Calculated properties

LAK ΔSCF on r2SCAN geometries run on melt-quenched amorphous InGaZnO4 (quench rate 270 K/ps), Zn atom (with a share of the trapped electrons; neighbours O at 1.93, 2.02 and 2.24 Å; nearest metal Zn at 2.42 Å; 3.48 Å from the defect) at interstitial H (charge -1; as a hydroxyl; nearest metals In at 2.7 Å, In at 2.8 Å, Ga at 3.2 Å, In at 3.5 Å and Zn at 3.5 Å) (remark: not checked against measurements; a learned potential made the glass; it may ionize in a larger cell; metals trap two of the electrons, and in HSE06 such forms are almost never as stable as charge +1; without the cell's charged background, about 0.2 eV higher per unit of positive charge) finished: ΔBE(Zn 2p) relative to the Zn mean in the defect-free film = -0.28 eV